Formula, Symmetry, System, Functional, Remark, Result
gaseous Ni(CO)2(CNMe), -, name: dicarbonyl(methyl isocyanide)nickel, CCSD(T)//ωB97X-D3(BJ), not checked against measurements; a large triples correction, first vertical ionization energy 7.72 eV; AIE 7.15 eV
Cl-passivated Ge(001)-(2×1), -, "reaction Si2H6(g) + Cl* → SiH3* + SiH3Cl(g) (exchange with a surface group; the two bonds swap partners) at a surface Ge atom, 2.56 nm² surface cell", rev-vdW-DF2//r²SCAN+rVV10, not checked against measurements, "ΔE_ads before reaction (negative if bound) -0.21 eV; reaction energy with both reactants and products at infinite separation -0.71 eV; E(adsorbed products) − E(separated reactants), before desorption -0.76 eV; desorption energy E_des (gaseous product) 0.05 eV"
non-crystalline Ga-Zn oxide of metal composition Ga:Zn = 1:1, -, "O atom (bonded to 2 Ga and 1 Zn at 1.82 to 1.91 Å), defect-free, melt-quenched sample 5", r²SCAN with semicore states, such values missed their lab check; a learned potential made the glass, ¹⁷O quadrupolar coupling constant C_Q 5.12 MHz
TiSi2, Cmcm, "free-standing 0.95 nm diameter [001] nanowire, 18 atoms per repeat, as Ti6Si12, 300 K, current along the wire", r²SCAN, "not checked against measurements; magnetic here, unlike the bulk, perhaps spuriously; its moments gain little, and may vanish with more k-points", "G_ball 3.44 G₀; ballistic conductance normalised to cross-sectional area 0.372 ×10¹⁵ S/m²; ratio of ballistic conductance per cross-sectional area to that of the bulk 0.993; bulk-normalized conductivity (CRTA, same τ as bulk) 0.517; relative contribution of the higher-conductance spin channel to the ballistic conductance 50 %"